First-principles data

According to r2SCAN+rVV10, cubic Cu3TaS4(100) with a cubic NaCl(100) overlayer has a shortest interfacial contact distance of 2.40 Å.